| Formula | Space group | Case | Theory | Result |
|---|---|---|---|---|
| CuPt | P6₃/mmc | - | PET-MAD scaled to r2SCAN, in a cluster expansion on structures that the potential relaxed and DFT didn't | critical temperature for disordering from a machine-learned interatomic potential's cluster expansion, scaled to density functional theory 1124 K; DFT-scaled temperature for complete loss of chemical long-range order from an MLIP cluster expansion (CE) 1635 K; proportion of anti-site defects at 1000 K (MLIP-based CE, DFT-scaled) 8.8 %; E_ord (MLIP-CE, scaled to DFT) 67 meV atom⁻¹ |
| γ-GeSi₂N₄ | - | pair: Ge Si | PET-MAD scaled to r2SCAN, in a cluster expansion on structures that the potential relaxed and DFT didn't | critical temperature for disordering from a machine-learned interatomic potential's cluster expansion, scaled to density functional theory 3080 K; proportion of anti-site defects at 1000 K (MLIP-based CE, DFT-scaled) 1.6 %; E_ord (MLIP-CE, scaled to DFT) 71 meV atom⁻¹ |